HSE06-D3//r²SCAN+rVV10 run on WF6-adsorbed hydroxylated bixbyite In2O3 (111) surface, 3.4 bridging OH groups/nm², coverage 0.56 per nm², reacted: split into WF5 (on O) and F (on In), 1 W-F bond opened (remark: not checked against measurements; other products may be lower) finished: reactive adsorption energy from the gas (negative if exothermic) = -2.67 eV